Relaxed structures from a DFT study of Hf on Ga's site in GaAs (F-43m)

They can include metastable forms and reference structures, such as a clean host or a free molecule. Learned potentials proposed many of the starting structures, and made any amorphous part.

A periodic cell (As128Ga127Hf, net moment 1 μB), relaxed in DD-r2SCAN (8.6% exact exchange):
256
Lattice="-11.3151 11.3151 11.3151 11.3151 -11.3151 11.3151 11.3151 11.3151 -11.3151" pbc="T T T"
Hf 11.312 11.315 -11.314
As 9.816 12.789 -9.817
Ga 11.313 8.466 -8.452
Ga 8.437 11.323 -8.437
As 7.071 7.074 -7.071
As 9.893 9.903 -7.062
As 12.734 7.06 -7.049
As 7.033 12.734 -7.034
Ga 5.658 5.658 -5.659
Ga 8.482 8.486 -5.652
Ga 11.313 5.65 -5.645
Ga 5.632 11.313 -5.633
Ga 8.479 14.143 -5.647
As 7.078 4.246 -4.247
As 12.729 4.238 -4.237
As 4.242 7.071 -4.243
As 9.9 7.072 -4.24
As 7.066 9.9 -4.238
As 4.227 12.732 -4.227
As 9.898 12.729 -4.239
Ga 11.314 2.825 -2.826
Ga 2.829 5.655 -2.83
Ga 8.488 5.658 -2.827
Ga 14.141 5.657 -2.826
Ga 5.655 8.485 -2.825
Ga 11.314 8.487 -2.827
Ga 2.819 11.314 -2.819
Ga 8.482 11.315 -2.827
Ga 5.653 14.145 -2.824
Ga 2.827 16.978 -2.827
As 12.729 1.412 -1.414
As 9.901 4.242 -1.413
As 15.554 4.243 -1.415
As 4.266 4.256 -1.419
As 1.414 7.066 -1.414
As 7.077 7.077 -1.414
As 12.728 7.073 -1.414
As 4.239 9.899 -1.412
As 9.901 9.903 -1.414
As 1.409 12.733 -1.41
As 7.069 12.73 -1.413
As 4.241 15.562 -1.413
As 1.413 18.396 -1.413
Ga 5.663 0 0
Ga 11.314 0 0
Ga 16.966 0 0
Ga 2.863 2.849 0.001
Ga 8.487 2.828 0
Ga 14.142 2.828 0
Ga 19.765 2.849 -0.001
Ga -0.001 5.651 0
Ga 5.669 5.665 0.001
Ga 11.314 5.658 0
Ga 16.959 5.666 -0.001
Ga 2.827 8.482 0
Ga 8.489 8.49 0.001
Ga -0.001 11.315 0
Ga 5.654 11.315 0
Ga 2.827 14.148 0
Ga -0.001 16.979 0
As 7.076 -1.414 1.416
As 12.729 -1.412 1.414
As 18.376 -1.412 1.421
As 4.253 1.413 1.421
As 9.9 1.412 1.414
As 15.553 1.414 1.416
As 1.413 4.234 1.413
As 7.075 4.243 1.415
As 12.728 4.242 1.414
As 18.363 4.256 1.419
As -1.415 7.066 1.414
As 4.241 7.068 1.413
As 9.901 7.073 1.414
As 1.409 9.897 1.41
As 7.069 9.9 1.413
As -1.411 12.733 1.41
As 4.239 12.731 1.412
As 1.414 15.564 1.414
As -1.414 18.396 1.413
As 1.497 -1.473 1.497
Ga 5.668 -2.828 2.835
Ga 11.314 -2.825 2.826
Ga 16.966 -2.829 2.832
Ga 8.488 0 2.832
Ga 14.141 0 2.832
Ga 5.663 2.829 2.832
Ga 11.315 2.825 2.826
Ga 16.961 2.828 2.835
Ga -2.83 5.655 2.83
Ga 2.827 5.652 2.827
Ga 8.487 5.657 2.827
Ga 14.141 5.658 2.827
Ga -0.001 8.482 2.827
Ga 5.653 8.485 2.825
Ga 11.314 8.487 2.827
Ga -2.82 11.314 2.819
Ga 2.819 11.316 2.819
Ga 8.482 11.315 2.827
Ga 0 14.148 2.827
Ga 5.655 14.145 2.826
Ga -2.828 16.979 2.827
Ga 2.829 16.975 2.83
Ga 2.877 -0.008 2.877
Ga 0.001 2.849 2.864
As 7.078 -4.246 4.247
As 12.728 -4.238 4.237
As 9.901 -1.415 4.246
As 15.552 -1.415 4.249
As 7.077 1.415 4.249
As 12.727 1.415 4.246
As 4.243 4.241 4.244
As 9.9 4.238 4.237
As 15.551 4.246 4.247
As -4.244 7.071 4.243
As 1.412 7.067 4.242
As 7.068 7.069 4.237
As 12.729 7.072 4.24
As -1.413 9.899 4.24
As 4.227 9.898 4.228
As 9.898 9.902 4.239
As -4.228 12.732 4.228
As 1.412 12.731 4.24
As 7.066 12.73 4.238
As -1.413 15.563 4.242
As 4.242 15.559 4.243
As 4.281 -1.419 4.281
As 1.421 1.412 4.253
As -1.42 4.256 4.266
Ga 11.316 5.65 5.645
Ga 8.479 8.487 5.647
Ga -5.634 11.313 5.633
Ga 5.632 11.318 5.633
Ga 5.658 -5.658 5.659
Ga 2.835 -2.828 5.668
Ga 8.49 -2.831 5.662
Ga 14.14 -2.83 5.66
Ga -0.001 0 5.663
Ga 5.682 0.002 5.682
Ga 11.314 0 5.661
Ga 2.832 2.829 5.663
Ga 8.489 2.83 5.66
Ga 14.139 2.831 5.662
Ga -5.659 5.658 5.659
Ga 0.001 5.665 5.67
Ga 5.656 5.657 5.657
Ga -2.826 8.485 5.655
Ga 2.824 8.485 5.654
Ga -0.001 11.315 5.654
Ga -2.825 14.146 5.654
Ga 2.825 14.145 5.655
Ga 8.482 14.144 5.652
As 9.895 7.06 7.049
As 7.033 9.896 7.034
As -7.035 12.734 7.034
As 4.246 -4.246 7.078
As 9.902 -4.248 7.074
As 1.416 -1.413 7.076
As 7.087 -1.417 7.087
As 12.727 -1.416 7.076
As 4.248 1.415 7.077
As 9.902 1.416 7.076
As -4.247 4.246 7.078
As 1.414 4.243 7.075
As 7.071 4.244 7.072
As 12.727 4.248 7.074
As -7.072 7.074 7.072
As -1.415 7.077 7.078
As 4.236 7.069 7.068
As -4.238 9.9 7.067
As 1.412 9.9 7.069
As -1.414 12.73 7.069
As 4.237 12.73 7.067
As 9.893 12.727 7.062
As 7.071 15.556 7.072
Ga -8.438 11.323 8.438
Ga 8.437 11.308 8.438
Ga 8.487 -5.663 8.488
Ga 5.661 -2.83 8.491
Ga 11.315 -2.833 8.488
Ga 2.832 0 8.489
Ga 8.495 0.001 8.496
Ga -0.001 2.828 8.488
Ga 5.659 2.83 8.49
Ga 11.314 2.833 8.488
Ga -2.828 5.658 8.489
Ga 2.826 5.657 8.488
Ga 8.485 5.66 8.485
Ga -5.652 8.486 8.483
Ga 0 8.49 8.489
Ga 5.646 8.487 8.48
Ga 11.316 8.466 8.452
Ga -2.827 11.315 8.483
Ga 2.826 11.315 8.483
Ga -5.647 14.143 8.48
Ga 5.651 14.144 8.483
As 9.816 9.841 9.818
As -9.819 12.787 9.819
As 9.901 -7.081 9.902
As 7.073 -4.247 9.902
As 4.245 -1.415 9.902
As 9.905 -1.418 9.905
As 1.413 1.412 9.901
As 7.075 1.416 9.903
As -1.414 4.242 9.901
As 4.236 4.238 9.901
As 9.9 4.249 9.901
As -4.24 7.072 9.9
As 1.413 7.073 9.902
As 7.048 7.059 9.896
As -7.062 9.903 9.894
As -1.415 9.903 9.901
As 4.238 9.901 9.899
As -4.239 12.729 9.899
As 7.061 12.728 9.894
Ga 2.825 -2.825 11.315
Ga 8.487 -2.833 11.315
Ga -0.001 0 11.315
Ga 5.66 0 11.315
Ga -2.826 2.825 11.315
Ga 2.825 2.825 11.316
Ga 8.487 2.833 11.315
Ga -5.646 5.65 11.314
Ga 5.644 5.649 11.316
Ga -0.001 5.657 11.315
Ga -8.452 8.466 11.314
Ga -2.828 8.487 11.315
Ga 2.827 8.487 11.315
Ga 8.45 8.466 11.317
As 4.236 -4.238 12.729
As 1.413 -1.412 12.729
As 7.075 -1.416 12.727
As -1.414 1.412 12.729
As 4.245 1.415 12.728
As -4.238 4.238 12.729
As 1.413 4.242 12.729
As 7.073 4.247 12.728
As -7.049 7.059 12.734
As -1.414 7.073 12.729
As 4.239 7.072 12.73
Ga 5.659 -2.83 14.141
Ga 2.832 0 14.142
Ga -0.001 2.828 14.143
Ga 5.661 2.83 14.14
Ga -2.827 5.657 14.142
Ga 2.826 5.658 14.142
As 4.248 -1.415 15.553
As 1.416 1.413 15.555
As -1.415 4.243 15.555
As 4.246 4.246 15.552
Ga 2.832 -2.829 16.967
Ga -0.001 0 16.967
Ga 2.835 2.828 16.962
Ga -0.002 5.665 16.961
As 1.421 -1.412 18.377
As 1.418 4.255 18.365
Ga -0.002 2.848 19.767

A periodic cell (As128Ga127Hf, charge +1), relaxed in r2SCAN:
256
Lattice="-11.3357 11.3357 11.3357 11.3357 -11.3357 11.3357 11.3357 11.3357 -11.3357" pbc="T T T"
Ga 11.332 11.334 -11.332
As 9.917 12.752 -9.917
Ga 11.336 8.505 -8.499
Ga 8.501 11.336 -8.501
As 7.083 7.09 -7.084
As 12.754 7.089 -7.084
As 9.917 9.919 -7.085
As 7.085 12.752 -7.085
Ga 5.667 5.676 -5.668
Ga 11.342 5.679 -5.659
Ga 8.502 8.505 -5.666
Ga 5.67 11.334 -5.67
Ga 11.332 11.337 -5.67
Ga 8.499 14.166 -5.666
Ga 5.659 16.993 -5.659
As 7.085 9.92 -4.251
As 12.747 9.919 -4.255
As 4.255 12.753 -4.255
As 9.917 12.752 -4.251
As 7.078 4.269 -4.232
As 12.754 4.253 -4.248
As 4.249 7.087 -4.25
As 9.918 7.089 -4.248
As 7.083 15.582 -4.248
As 4.247 18.418 -4.248
Ga 5.667 2.833 -2.825
Ga 11.342 2.842 -2.822
Ga 17.006 2.834 -2.831
Ga 2.835 5.665 -2.836
Ga 8.507 5.68 -2.821
Ga 14.171 5.671 -2.831
Ga 5.67 8.501 -2.835
Ga 11.335 8.505 -2.831
Ga 2.845 11.329 -2.846
Ga 8.501 11.336 -2.833
Ga 5.666 14.166 -2.831
Ga 2.83 17.001 -2.831
As 1.411 1.417 -1.411
As 7.083 1.417 -1.411
As 12.754 1.418 -1.412
As 18.42 1.416 -1.416
As 15.585 4.249 -1.417
As 4.249 4.251 -1.415
As 9.918 4.253 -1.412
As 1.418 7.082 -1.419
As 7.084 7.09 -1.411
As 12.75 7.084 -1.417
As 4.254 9.918 -1.419
As 9.917 9.92 -1.416
As 1.434 12.758 -1.435
As 7.084 12.752 -1.416
As 4.251 15.587 -1.417
As 1.416 18.422 -1.417
Ga 5.666 -0.002 0.004
Ga 11.336 0.002 0.004
Ga 17.005 0.001 0.004
Ga 2.835 2.83 0
Ga 8.502 2.835 0.004
Ga 14.17 2.834 0.004
Ga 19.838 2.83 -0.001
Ga 0.007 5.657 -0.007
Ga 5.67 5.666 0
Ga 11.335 5.67 0.004
Ga 17.003 5.659 0.001
Ga 2.844 8.494 -0.007
Ga 8.502 8.505 0.003
Ga 14.16 8.503 0.001
Ga 0.042 11.315 -0.042
Ga 5.67 11.334 -0.001
Ga 11.331 11.337 -0.001
Ga 2.841 14.169 0.001
Ga 8.499 14.167 0.003
Ga -0.002 17.012 0.001
Ga 5.666 17.002 0.004
Ga 2.831 19.837 0.004
As -1.35 12.821 1.35
As 1.415 -1.416 1.418
As 7.085 -1.416 1.418
As 12.751 -1.416 1.418
As 18.42 -1.416 1.418
As 4.25 1.416 1.418
As 9.917 1.416 1.418
As 15.586 1.416 1.418
As 1.418 4.247 1.417
As 12.747 4.246 1.418
As 18.419 4.246 1.417
As 7.085 4.251 1.418
As -1.416 7.071 1.415
As 4.254 7.082 1.417
As 9.917 7.085 1.418
As 15.567 7.066 1.412
As 1.43 9.916 1.415
As 7.084 9.92 1.418
As 12.746 9.918 1.417
As 4.255 12.753 1.417
As 9.917 12.752 1.418
As 1.434 15.605 1.412
As -1.418 18.426 1.417
Ga 5.67 -2.831 2.836
Ga 11.332 -2.831 2.833
Ga 17.001 -2.83 2.833
Ga 2.833 0 2.835
Ga 8.501 0 2.834
Ga 14.169 0 2.834
Ga 0 2.83 2.833
Ga 5.67 2.831 2.833
Ga 11.332 2.831 2.836
Ga 17.001 2.83 2.836
Ga -2.835 5.654 2.835
Ga 2.845 5.656 2.828
Ga 8.501 5.668 2.834
Ga 14.156 5.656 2.841
Ga 0.042 8.459 2.813
Ga 5.67 8.501 2.833
Ga 11.331 8.501 2.836
Hf -2.835 11.336 2.834
Ga 2.846 11.336 2.835
Ga 8.5 11.336 2.835
Ga 5.67 14.171 2.836
Ga -2.835 17.017 2.834
Ga 2.845 17.016 2.841
Ga 0.042 14.212 2.856
As 7.085 -4.25 4.251
As 12.747 -4.246 4.251
As 4.25 -1.416 4.251
As 9.917 -1.416 4.251
As 15.586 -1.416 4.251
As 1.415 1.416 4.251
As 7.085 1.416 4.251
As 12.751 1.416 4.251
As -1.418 4.246 4.252
As 4.255 4.246 4.251
As 15.583 4.247 4.252
As 9.917 4.251 4.251
As -4.255 7.071 4.254
As 1.434 7.066 4.257
As 7.084 7.085 4.251
As 12.747 7.082 4.252
As -1.35 9.851 4.319
As 4.255 9.918 4.252
As 9.917 9.92 4.251
As -4.32 12.82 4.319
As 1.43 12.755 4.254
As 7.084 12.752 4.251
As -1.416 15.6 4.254
As 4.254 15.589 4.252
Ga 5.67 -5.666 5.669
Ga 2.835 -2.83 5.669
Ga 8.502 -2.835 5.665
Ga 14.17 -2.834 5.665
Ga 5.666 0.002 5.665
Ga 11.336 -0.002 5.665
Ga 2.831 2.834 5.665
Ga 8.499 2.835 5.665
Ga 14.166 2.83 5.669
Ga -0.002 5.659 5.668
Ga 5.666 5.67 5.665
Ga 11.331 5.666 5.669
Ga -2.856 8.459 5.711
Ga 2.841 8.503 5.668
Ga 8.499 8.505 5.666
Ga 14.158 8.494 5.676
Ga -5.712 11.315 5.711
Ga 5.67 11.337 5.67
Ga 11.331 11.334 5.67
Ga 0.042 11.357 5.711
Ga -2.814 14.213 5.711
Ga 2.844 14.178 5.676
Ga 8.502 14.167 5.666
As 12.75 -7.084 7.086
As 4.249 -4.251 7.084
As 9.918 -4.253 7.081
As 7.083 -1.417 7.08
As 12.754 -1.418 7.081
As 4.247 1.418 7.081
As 9.918 1.417 7.08
As 1.416 4.249 7.086
As 7.083 4.253 7.081
As 12.752 4.251 7.084
As -1.413 7.066 7.104
As 4.251 7.084 7.086
As 9.917 7.09 7.08
As -4.254 9.916 7.099
As 1.434 9.913 7.104
As 7.084 9.92 7.085
As 12.747 9.918 7.088
As -7.104 12.758 7.104
As -1.416 12.755 7.099
As 4.254 12.753 7.088
As 9.917 12.752 7.085
As 7.084 15.582 7.081
Ga 8.507 -5.68 8.49
Ga 5.668 -2.833 8.494
Ga 11.342 -2.842 8.492
Ga 2.82 0.006 8.49
Ga 8.501 0 8.489
Ga -0.005 2.834 8.5
Ga 5.659 2.842 8.491
Ga 11.334 2.833 8.494
Ga -2.841 5.656 8.515
Ga 2.83 5.671 8.5
Ga 8.494 5.68 8.49
Ga -5.677 8.494 8.513
Ga -0.002 8.503 8.511
Ga 5.666 8.505 8.5
Ga 11.331 8.501 8.504
Ga -8.515 11.329 8.515
Ga -2.835 11.336 8.516
Ga 2.845 11.342 8.515
Ga 8.501 11.336 8.502
As 9.918 -7.089 9.917
As 7.078 -4.269 9.901
As 4.231 -1.422 9.901
As 9.92 -1.419 9.905
As 1.411 1.418 9.917
As 7.081 1.419 9.905
As -1.418 4.246 9.924
As 4.247 4.253 9.917
As 9.923 4.269 9.901
As -4.253 7.082 9.924
As 1.416 7.084 9.921
As 7.083 7.089 9.917
As -7.088 9.918 9.924
As -1.418 9.918 9.924
As 4.255 9.919 9.924
As 9.917 9.92 9.92
Ga 8.522 -2.877 11.294
Ga 5.624 0.021 11.293
Ga 2.822 2.842 11.328
Ga 8.479 2.877 11.293
Ga -0.005 5.67 11.336
Ga 5.659 5.679 11.328
Ga -2.837 8.501 11.34
Ga 2.831 8.505 11.336
Ga 8.499 8.505 11.335
As 7.016 -1.485 12.686
As 4.236 1.419 12.751
As -4.251 4.251 12.754
As 1.411 4.253 12.753
As 7.081 4.265 12.751
As -7.081 7.09 12.753
As -1.419 7.085 12.754
As 4.247 7.089 12.753
Ga 5.624 2.877 14.149
Ga 5.624 -2.877 14.191
Ga 2.819 0 14.17
Ga -0.005 2.835 14.168
Ga -2.835 5.668 14.17
Ga 2.82 5.68 14.164
As 4.236 -1.419 15.59
As 1.411 1.417 15.588
As -1.419 4.251 15.586
As 4.231 4.269 15.593
Ga 2.824 2.833 17.003
Ga -0.001 5.666 17
Ga -0.001 2.83 19.836

A periodic cell (As128Ga127Hf, net moment 1 μB), relaxed in r2SCAN:
256
Lattice="-11.3357 11.3357 11.3357 11.3357 -11.3357 11.3357 11.3357 11.3357 -11.3357" pbc="T T T"
As 9.839 12.81 -9.84
Ga 11.332 8.482 -8.467
Ga 8.453 11.344 -8.454
As 7.083 7.087 -7.084
As 12.756 7.073 -7.062
As 9.91 9.921 -7.073
As 7.046 12.757 -7.047
Ga 5.668 5.669 -5.669
Ga 11.333 5.66 -5.656
Ga 8.497 8.501 -5.661
Ga 8.494 14.169 -5.656
Ga 5.642 11.333 -5.643
As 7.09 4.254 -4.254
As 4.249 7.083 -4.25
As 12.751 4.246 -4.245
As 9.917 7.085 -4.247
As 7.078 9.918 -4.245
As 4.234 12.755 -4.235
As 9.916 12.752 -4.246
Ga 11.334 2.83 -2.831
Ga 2.834 5.664 -2.834
Ga 8.503 5.668 -2.832
Ga 14.167 5.667 -2.831
Ga 5.664 8.5 -2.83
Ga 11.334 8.503 -2.832
Ga 2.823 11.335 -2.824
Ga 8.497 11.335 -2.831
Ga 5.663 14.171 -2.829
Ga 2.831 17.009 -2.832
As 12.751 1.415 -1.416
As 9.918 4.25 -1.416
As 4.272 4.262 -1.421
As 15.582 4.25 -1.417
As 1.415 7.078 -1.416
As 7.089 7.089 -1.416
As 12.751 7.086 -1.416
As 4.246 9.917 -1.414
As 9.918 9.921 -1.416
As 1.411 12.756 -1.412
As 7.081 12.753 -1.415
As 4.248 15.591 -1.415
As 1.415 18.429 -1.415
Hf -0.001 0 0
Ga 5.673 0 0
Ga 11.334 0 0
Ga 16.996 0 0
Ga 8.502 2.833 0
Ga 14.167 2.833 0
Ga 2.868 2.854 0.002
Ga 19.801 2.854 -0.002
Ga -0.001 5.661 0
Ga 5.679 5.675 0.002
Ga 11.334 5.668 0
Ga 16.99 5.675 -0.001
Ga 2.831 8.497 0
Ga 8.503 8.505 0.001
Ga -0.001 11.336 0
Ga 5.663 11.336 0
Ga 2.831 14.174 0.001
Ga -0.001 17.01 0
As 7.088 -1.416 1.419
As 12.751 -1.415 1.417
As 18.408 -1.415 1.424
As 4.261 1.415 1.424
As 9.918 1.415 1.417
As 15.581 1.416 1.419
As 1.415 4.242 1.416
As 12.751 4.25 1.417
As 7.087 4.25 1.418
As 18.397 4.262 1.422
As -1.418 7.078 1.417
As 4.248 7.08 1.416
As 9.918 7.086 1.417
As 15.58 7.089 1.417
As 1.411 9.915 1.413
As 7.081 9.918 1.416
As -1.414 12.756 1.413
As 4.246 12.754 1.415
As 9.918 12.751 1.417
As 1.415 15.593 1.417
As -1.417 18.429 1.416
As 1.494 -1.474 1.496
Ga 5.678 -2.833 2.841
Ga 11.334 -2.831 2.832
Ga 16.996 -2.834 2.838
Ga 8.503 0 2.838
Ga 14.166 -0.001 2.838
Ga 5.673 2.834 2.838
Ga 11.335 2.831 2.832
Ga 16.991 2.833 2.841
Ga -2.836 5.664 2.835
Ga 2.831 5.662 2.833
Ga 8.502 5.668 2.832
Ga 14.166 5.668 2.833
Ga -0.001 8.497 2.833
Ga 5.663 8.5 2.83
Ga 11.334 8.503 2.833
Ga -2.825 11.335 2.825
Ga 2.823 11.336 2.824
Ga 8.497 11.336 2.832
Ga -0.001 14.174 2.833
Ga 5.664 14.171 2.831
Ga -2.834 17.009 2.833
Ga 2.834 17.007 2.835
Ga 2.88 -0.008 2.882
Ga 0.001 2.853 2.869
As 12.751 -4.246 4.246
As 9.918 4.246 4.246
As 1.414 7.08 4.25
As 7.08 7.082 4.245
As 12.752 7.085 4.248
As -1.416 9.917 4.247
As 4.234 9.916 4.236
As 9.916 9.92 4.247
As -4.237 12.755 4.236
As 1.414 12.754 4.247
As 7.078 12.754 4.246
As -1.417 15.591 4.25
As 7.09 -4.254 4.255
As 4.287 -1.422 4.289
As 9.919 -1.417 4.254
As 15.58 -1.418 4.257
As 1.423 1.415 4.262
As 7.089 1.418 4.257
As 12.75 1.417 4.254
As 4.25 4.249 4.252
As -1.423 4.262 4.274
As 15.579 4.254 4.255
As -4.252 7.083 4.251
As 4.249 15.588 4.251
Ga -5.645 11.333 5.644
Ga 5.642 11.338 5.644
Ga 5.668 -5.669 5.669
Ga 2.839 -2.833 5.679
Ga 8.505 -2.836 5.672
Ga 14.165 -2.836 5.671
Ga -0.001 0 5.674
Ga 5.691 0.002 5.693
Ga 11.334 0 5.672
Ga 2.837 2.834 5.674
Ga 8.504 2.835 5.671
Ga 14.164 2.836 5.672
Ga -5.67 5.669 5.669
Ga 0 5.675 5.68
Ga 5.666 5.667 5.667
Ga 11.336 5.66 5.656
Ga -2.832 8.5 5.665
Ga 2.828 8.5 5.664
Ga 8.494 8.502 5.657
Ga -0.001 11.336 5.665
Ga -2.831 14.171 5.664
Ga 2.829 14.171 5.665
Ga 8.497 14.17 5.662
As 7.046 9.914 7.048
As -7.048 12.757 7.048
As 4.253 -4.254 7.091
As 9.919 -4.255 7.087
As 1.418 -1.416 7.089
As 7.099 -1.419 7.101
As 12.749 -1.419 7.089
As 4.255 1.418 7.091
As 9.92 1.419 7.089
As -4.256 4.254 7.091
As 1.416 4.25 7.089
As 7.084 4.252 7.086
As 12.75 4.255 7.087
As -7.085 7.087 7.085
As -1.418 7.089 7.091
As 4.244 7.082 7.081
As 9.913 7.073 7.063
As -4.246 9.918 7.08
As 1.414 9.918 7.082
As -1.417 12.753 7.082
As 4.244 12.754 7.08
As 9.91 12.75 7.074
As 7.083 15.584 7.085
Ga 8.502 -5.674 8.504
Ga 5.671 -2.836 8.506
Ga 11.335 -2.838 8.504
Ga 2.836 0.001 8.505
Ga 8.51 0 8.512
Ga -0.001 2.833 8.504
Ga 5.669 2.836 8.506
Ga 11.334 2.838 8.504
Ga -2.833 5.668 8.504
Ga 2.83 5.667 8.504
Ga 8.5 5.671 8.501
Ga -5.663 8.501 8.499
Ga -0.001 8.505 8.505
Ga 5.655 8.502 8.496
Ga 11.337 8.482 8.467
Ga -8.455 11.344 8.455
Ga -2.833 11.335 8.498
Ga 2.83 11.336 8.498
Ga 8.453 11.327 8.455
Ga -5.658 14.169 8.496
Ga 5.661 14.17 8.498
As 9.839 9.862 9.841
As -9.841 12.81 9.841
As 9.919 -7.094 9.92
As 7.085 -4.255 9.92
As 4.252 -1.417 9.92
As 9.922 -1.421 9.924
As 1.415 1.415 9.919
As 7.087 1.419 9.921
As -1.417 4.25 9.92
As 4.244 4.246 9.92
As 9.918 4.257 9.919
As -4.248 7.085 9.919
As 1.415 7.086 9.92
As 7.061 7.073 9.914
As -7.075 9.921 9.912
As -1.418 9.921 9.919
As 4.245 9.92 9.917
As -4.248 12.752 9.917
As 7.073 12.75 9.912
Ga 2.83 -2.831 11.335
Ga 8.502 -2.838 11.336
Ga -0.001 0 11.336
Ga 5.67 0 11.336
Ga -2.832 2.83 11.336
Ga 2.83 2.831 11.337
Ga 8.502 2.838 11.336
Ga -5.657 5.66 11.335
Ga -0.001 5.668 11.336
Ga 5.655 5.66 11.338
Ga -8.468 8.482 11.334
Ga -2.833 8.502 11.336
Ga 2.831 8.502 11.336
Ga 8.465 8.482 11.338
As 1.415 -1.415 12.753
As 7.087 -1.419 12.751
As 4.252 1.417 12.752
As -4.246 4.246 12.753
As 1.415 4.25 12.752
As 7.085 4.255 12.752
As -7.063 7.073 12.758
As -1.417 7.086 12.752
As 4.246 7.085 12.754
Ga 5.669 -2.836 14.166
Ga 2.836 0 14.168
Ga -0.001 2.833 14.168
Ga 5.671 2.836 14.166
Ga -2.833 5.667 14.168
Ga 2.831 5.668 14.168
As 4.255 -1.418 15.581
As 1.418 1.416 15.583
As -1.419 4.25 15.583
As 4.253 4.254 15.581
Ga 2.836 -2.834 16.998
Ga -0.001 0 16.998
Ga 2.839 2.833 16.993
Ga -0.002 5.675 16.992
As 1.423 -1.415 18.41
As 1.42 4.262 18.398
Ga -0.004 2.853 19.803
